| Formula | System | Functional | Remark | Shortest I–Ir bond length between adsorbate and surface [Å] |
|---|---|---|---|---|
| I adatom on Cp-covered Ir(111) (1.9 Cp nm⁻²) | supercell area of 1.61 nm² | rev-vdW-DF2 | the layer has a lower arrangement that the search missed | 2.75 |